Computed values

amorphous indium gallium zinc oxide with an atomic ratio of In:Ga:Zn = 5:1:6, Zn atom (bonded to 4 O; 2.57 Å from the defect) at interstitial H (charge -1; as a hydroxyl; nearest metals Zn at 2.5 Å, Zn at 2.6 Å, Ga at 2.7 Å, In at 2.7 Å and In at 2.8 Å) by LAK on r²SCAN geometries (remark: such values missed their lab check; a learned potential made the glass; it may ionize in a larger cell; metals trap two of the electrons, and in HSE06 such forms are almost never as stable as charge +1; includes a lasting rearrangement of the glass) => quadrupole coupling C_Q of ⁶⁷Zn -16.3 MHz
Ge(100)-(2×1), with one H on each dimer atom, etch step (*Ge)2(*GeH)Ge• + SF4(g) → (*Ge)2(*GeH)GeF + SF3(g) (the dangling bond taking F from SF4), 1.28 nm² cell by HSE06-D3(BJ)//r²SCAN+rVV10 with a ωB97M-V cluster correction (remark: r2SCAN+rVV10 missed its lab check on barriers; semilocal DFT tends to lower or remove radicals' barriers) => activation barrier (from the adsorbed state) 0.53 eV, transition-state energy (relative to the separated reactants) 0.34 eV, overall barrier (largest rise from any state to a later one, desorption included) 0.53 eV
amorphous indium gallium zinc oxide with an atomic ratio of In:Ga:Zn = 2:1:3, In atom (bonded to 6 O; 2.82 Å from the defect) at interstitial H (charge -1; as a hydroxyl; nearest metals Zn at 2.3 Å, In at 2.5 Å, Zn at 2.6 Å, In at 2.8 Å and In at 2.8 Å) by LAK on r²SCAN geometries (remark: such values missed their lab check, which had only other elements; a learned potential made the glass; it may ionize in a larger cell; metals trap two of the electrons, and in HSE06 such forms are almost never as stable as charge +1) => quadrupole coupling C_Q of ¹¹⁵In 212 MHz
bare Pt(111), N atom (bonded to 2 C, and to Pt of the surface) of intact adsorbed pyridine, coverage 0.94 per nm² by RPBE ΔSCF on r²SCAN+rVV10 geometries (remark: not checked against measurements) => core-level N 1s binding-energy shift (relative to N bonded to 2 C in gaseous pyridine, after adding the adsorbate-free surface's work function) -1.04 eV
the aqueous cleavage of the Si-N bond of Si(NH2)2(OH)-NHSiH3 (a cluster model of silicon nitride) by HF2⁻, 1 further explicit water, etchant at 1 mol/L, associative path by LC-ωPBE-D3(BJ)/SMD//B3LYP-D4 (remark: this method missed its lab check; the change with temperature is unreliable; probably overstates the barrier, as another protonated group would leave first; with so few waters the barrier may be far off; ωB97M-V's Si-N barriers are far below those from measured etch rates) => log10 of the Eyring rate per bond in s⁻¹ (80 °C, 1 mol/L of etchant) 3.0
w-aluminum nitride, complex of a B substitutional on Al and a S substitutional on N (B$_{Al}$–S$_{N}$), charge 0, spin 1/2, about Cs symmetry, nucleus: Al with 4 N at 1.86 to 1.90 Å, 4.81 Å from the atom with the most spin, mean of 2 alike by DD-PBE0 on HSE06 geometries (remark: this charge is never the stable one; the isotropic part lacks core polarization) => isotropic ²⁷Al hyperfine coupling a 20.3 MHz, axial ²⁷Al hyperfine coupling b (A∥ = a + 2b) 0.83 MHz
hydrogen interstitial defect in amorphous In-Hf-Zn oxide of metal composition In:Hf:Zn = 3:1:2, charge state 0, H bonded to two Zn atoms (1.75 and 1.88 Å), closest O 2.21 Å away from H by r²SCAN (remark: a learned potential made the glass) => Bader charge of H -0.18 e
amorphous indium gallium zinc oxide with an atomic ratio of In:Ga:Zn = 1:4:1, hydroxyl's O at interstitial H (charge +1) by LAK with a full core hole on r²SCAN geometries (remark: such values missed their lab check; a learned potential made the glass; some sites include a lasting rearrangement of the glass) => scatter (1σ) of the shift of the centroid of the O K-edge absorption (over 32 sites) 0.29 eV, shift of the centroid of the O K-edge absorption (relative to the same atom without the defect, mean over the 7 sites where it's bonded to 2 Ga) 0.77 eV, shift of the centroid of the O K-edge absorption (relative to the same atom without the defect, mean over the 6 sites where it's bonded to 1 Ga and 1 Zn) 0.98 eV, shift of the centroid of the O K-edge absorption (relative to the same atom without the defect, mean over the 6 sites where it's bonded to 1 In and 1 Ga) 1.04 eV, shift of the centroid of the O K-edge absorption (relative to the same atom without the defect, mean over the 3 sites where it's bonded to 1 In and 2 Ga) 1.02 eV, shift of the centroid of the O K-edge absorption (relative to the same atom without the defect, mean over the 4 sites where it's bonded to 1 In, 1 Ga and 1 Zn) 0.99 eV
zinc-blende GaP (F-43m), Cr on Ga's site, charge -1, 4 unpaired electrons, no free-carrier scattering, 1e20 defects/cm³ by PBEsol (partly with r²SCAN force constants) + T-matrix and Boltzmann transport (remark: the same calculation in r2SCAN missed its lab check on dopants that give free carriers; the defect's scattering is probably a little low; leaves out scattering by the defect's spin or reorientation; rough, as its electronic state depends on the k-points; sensitive to a small gap between the defect's levels) => lattice thermal conductivity at 200 K 26.9 W/(m K), lattice thermal conductivity at 400 K 17.5 W/(m K), lattice thermal conductivity at 600 K 13.3 W/(m K)
AlH$_3$ + NiCl$_2$ → AlH$_3$Cl + NiCl reaction with all species adsorbed on Al-terminated NiAl(100) by harmonic transition-state theory on r²SCAN+rVV10//rev-vdW-DF2 (remark: the same calculation in rev-vdW-DF2 missed its lab check on barriers) => log10 of the forward rate constant in s⁻¹ (200 °C, per site at unit coverages) 6.5, log10 of the forward rate constant in s⁻¹ (300 °C, per site at unit coverages) 7.7, log10 of the forward rate constant in s⁻¹ (400 °C, per site at unit coverages) 8.5, log10 of the backward rate constant in s⁻¹ (300 °C, per site at unit coverages) 8.0
hydroxylated β-Ga$_2$O$_3$(010) (5.8 nm⁻² terminal OH, 5.8 nm⁻² bridging OH), etch step *Ga + *OH + HI(g) → *Ga-I + H2O(g) (HI turning OH into H2O), 1.37 nm² slab model by HSE06-D3(BJ)//r²SCAN+rVV10 => computed gap of the thin slab with its surface states (before the step) 4.62 eV, highest occupied level of the slab (before the step, relative to vacuum) -7.80 eV, lowest unoccupied level of the slab (before the step, relative to vacuum) -3.18 eV, computed gap of the thin slab with its surface states (after the step, with any gaseous product gone) 3.07 eV, highest occupied level of the slab (after the step, with any gaseous product gone, relative to vacuum) -6.78 eV, lowest unoccupied level of the slab (after the step, with any gaseous product gone, relative to vacuum) -3.70 eV
bare monoclinic-phase ZrO$_2$ ($\bar{1}$11) substrate, F atom (bonded to C; one of 6 alike) of intact adsorbed octafluorocyclobutane, surface coverage 0.75 nm⁻² by HSE06 ΔSCF on r²SCAN+rVV10 geometries (remark: not checked against measurements) => core-level F 1s binding-energy shift (relative to F bonded to C in gaseous C4F8) -0.33 eV
reaction HCl + Al(OH)2(NH2)(H2O) → NH3 + AlCl(OH)2(H2O) in aqueous solution, pure water as a continuum only, non-dissociated solutes at 1 mol/L by PBE0-D3(BJ)/SMD//B3LYP-D4 (remark: checked against only a few measurements) => Gibbs energy of reaction at 25 °C -12.5 kJ/mol
bare Al(111), reaction Cl* + SiH3* → SiH3Cl (ligand's removal by a reducing agent's fragment; following SiH3Cl → SiH3* + Cl*; the grafted Si is bonded to one Al of the surface), 1.10 nm² cell by r²SCAN+rVV10 (remark: not checked against measurements; its electronic state is in doubt) => reaction energy (to the adsorbed products, before desorption) 0.41 eV, desorption energy of the gaseous product 0.25 eV
HfZrO4 (Pc), Al on Zr's site next to Y on Hf's site, polar orthorhombic phase, Hf and Zr in alternate (001) planes, charge -1, spin 1/2, about C1 symmetry, nucleus: Zr with 7 O at 2.02 to 2.40 Å, 2.4 Å from the atom with the most spin by DD-PBE0 on HSE06 geometries (remark: this charge is never the stable one) => quadrupole coupling eQVzz/h of ⁹¹Zr -35.7 MHz, net spin on the atom (in its Voronoi cell) -0.010 electrons
Nb in place of one Si atom in the top plane of the Si-terminated ZrSi2(021) surface, axes c < a < b by rev-vdW-DF2 => height of Nb above the clean surface's top atoms 0.26 Å, displacement of Nb from the lattice site 0.30 Å, distance from Nb to the nearest Si 2.52 Å, distance from Nb to the nearest Zr 2.92 Å, Bader charge of Nb -0.07 e, largest displacement of a host atom 0.12 Å
amorphous Si$_2$N$_2$O terminated with 1.7 NH$_2$, 3.4 OH and 3.4 NH per nm², N atom (bonded to 2 C and Hf; accepting an H bond from N; one of 4 alike) of intact adsorbed Hf(NMe2)4, surface coverage 0.85 nm⁻² by r²SCAN ΔSCF on r²SCAN+rVV10 geometries (remark: its lab check passed, but had no case like this; one small patch, and a learned potential made the glass; the surface is metastable, as it has a lower form) => core-level N 1s binding energy (from the vacuum level of the adsorbate-free surface, calibrated to one measured line) 402.51 eV, core-level N 1s binding-energy shift (relative to the substrate's own line) 0.32 eV, initial-state part of the N 1s shift (relative to the substrate's own line) 0.28 eV, final-state (screening) part of the N 1s shift (relative to the substrate's own line) 0.04 eV
bilayer-stepped 4H-SiC(000$\bar{1}$), otherwise H-saturated, reaction H(g) + F* → HF(g) (abstraction by a radical) at a surface Si atom at a step's edge, H on an adjacent Si, 2.62 nm² surface cell by r²SCAN+rVV10 => zero-point correction to the activation barrier (from the adsorbed state) 0.01 eV, zero-point correction to the transition-state energy (relative to the separated reactants) 0.03 eV, zero-point correction to the adsorption energy before reaction 0.02 eV
initially bare cubic TaN(100), then modified (added Cl: 5.2 per nm²), recoil ejection of Cl from the surface, outward normal impulse on an outermost chlorine atom bound to 1 surface tantalum atom, 0.77 nm² simulation cell at 0 K by PBEsol on r²SCAN geometries (remark: not checked against measurements) => frozen-atom removal energy (to take neutral Cl far away with every atom frozen) 4.47 eV
bare rutile SnO$_2$(110), ordered monolayer of the phosphonic acid C6H7O3P (R-PO(OH)2 → RPO3H* + H*, R = phenyl, H* on a surface anion), 2.33 molecules/nm², 1 per cell by BEEF-vdW on rev-vdW-DF2 geometries (remark: this kind of calculation missed its lab check; sensitive to the slab's thickness; such changes were mostly too negative; protons moved, so the layer isn't quite the equation's product) => change in work function on coating (the step in the vacuum level, with no band bending) -1.31 eV
added oxygen atom in amorphous Ta$_{39}$Al$_{14}$N$_{47}$, in one cell, at the most stable site, with nearby atoms Al 1.78, Al 1.81, Ta 2.18, Ta 2.29 Å away, without zero-point energy by RPBE on rescaled r²SCAN geometries (remark: not checked against measurements; a most stable site has a host atom moved to another place, and a lower one may have been missed; a learned potential made the glass) => solution energy at the most stable site (per atom, from triplet O2 gas) -3.92 eV
uncovered (111) face of copper, C atom (bonded to 2 H, C and Zn; one of 2 alike) of intact adsorbed ZnEt2, surface coverage 0.67 nm⁻² by r²SCAN ΔSCF on r²SCAN+rVV10 geometries (remark: not checked against measurements; at best metastable, as a reacted form is lower) => core-level C 1s binding-energy shift (relative to C bonded to 2 H, C and Zn in gaseous ZnEt2, after adding the adsorbate-free surface's work function) -1.65 eV, initial-state part of the C 1s shift (relative to C bonded to 2 H, C and Zn in gaseous ZnEt2, after adding the adsorbate-free surface's work function) 0.98 eV, final-state (screening) part of the C 1s shift (relative to C bonded to 2 H, C and Zn in gaseous ZnEt2, after adding the adsorbate-free surface's work function) -2.63 eV
indium gallium zinc oxide (No. 160), interstitial Co (Co$_{i}$), under the most favourable growth conditions for the dopant, Δμ_Co = 0 eV relative to the elemental phase by r²SCAN with HSE06 band edges (remark: a lower state may be missing; not checked against measurements) => formation energy with Fermi level at valence band top (charge +2) -2.35 eV, formation energy with Fermi level at valence band top (charge +1) 0.13 eV, formation energy with Fermi level in mid gap 0.67 eV
bare Si0.5Ge0.5(100), with buckled dimers (p(2×2)), O atom (bonded to C) of intact adsorbed CO2, coverage 0.82 per nm² by r²SCAN on r²SCAN+rVV10 geometries (remark: one random arrangement of the alloy; less sure, as electrons probably drifted into a level that the hole pulls down) => Bader charge of O (with the core hole, counting its charge) -0.67 e, adsorbate's gain of Bader electrons with the core hole (which overstates the charge transfer) 0.52